DFT results

## Pd-Au-In compound PdAu14In (space group #38)
r2SCAN results
closest Au–Au contact distance: 2.87 Å
shortest Pd–In distance: 2.88 Å

## Fe1 La1 N1 Si1 (space group #129)
r2SCAN results
shortest Si–N distance: 1.77 Å
shortest Fe–Si distance: 2.35 Å
shortest La–N distance: 2.50 Å

## FeRuSi2 (space group Pmma)
r2SCAN results
shortest Fe–Si distance: 2.34 Å
shortest Ru–Si distance: 2.46 Å

## Mg-Pd-Al compound MgPd6Al (space group #123)
r2SCAN results
closest Pd–Pd contact distance: 2.71 Å
shortest Pd–Al distance: 2.72 Å
shortest Mg–Pd distance: 2.78 Å

## LaIrP2 (lanthanum iridium phosphide) (space group #166)
r2SCAN results
shortest Ir–P distance: 2.46 Å
shortest La–P distance: 2.92 Å

## NiZrBr6 (space group P-31m)
r2SCAN+U+rVV10 results
shortest Ni–Br distance: 2.57 Å
shortest Zr–Br distance: 2.63 Å

## La-Ni-Al compound LaNi2Al3 (space group #63)
r2SCAN results
shortest Ni–Al distance: 2.39 Å
shortest La–Al distance: 3.20 Å

## MnPt3Sb8 (manganese platinum antimonide) (space group #148)
r2SCAN results
shortest Pt–Sb distance: 2.69 Å
shortest Mn–Sb distance: 2.73 Å

## Ag3Au2Sn (space group Fddd)
r2SCAN results
closest Ag–Ag contact distance: 2.93 Å
shortest Ag–Au distance: 2.93 Å
shortest Au–Sn distance: 2.93 Å

## W-Ni-Ir compound W3Ni2Ir2 (space group #65)
r2SCAN results
closest Ni–Ni contact distance: 2.32 Å
shortest Ni–Ir distance: 2.52 Å
shortest W–Ni distance: 2.62 Å
closest W–W contact distance: 2.70 Å

## CuV3(PO4)6 (space group R3)
r2SCAN results
shortest P–O distance: 1.50 Å
shortest V–O distance: 1.81 Å
shortest Cu–O distance: 1.94 Å

## RbPbCrCl6 (rubidium lead chromium chloride) (space group #149)
r2SCAN+U+rVV10 results
shortest Cr–Cl distance: 2.37 Å
shortest Pb–Cl distance: 2.88 Å
shortest Rb–Cl distance: 3.23 Å

## Mn3P (manganese phosphide) (space group #63)
r2SCAN results
shortest Mn–P distance: 2.37 Å

## Sr2BiRhO6 (strontium bismuth rhodium oxide) (space group #12)
r2SCAN results
shortest Rh–O distance: 2.03 Å
shortest Bi–O distance: 2.13 Å
shortest Sr–O distance: 2.47 Å

## La-Rh-Sn compound La2RhSn8 (space group #123)
r2SCAN results
shortest Rh–Sn distance: 2.81 Å
closest Sn–Sn contact distance: 2.97 Å
shortest La–Sn distance: 3.35 Å

## Mn-Pt-Cu compound MnPt4Cu (space group #11)
r2SCAN results
shortest Mn–Pt distance: 2.66 Å
shortest Pt–Cu distance: 2.66 Å
closest Pt–Pt contact distance: 2.73 Å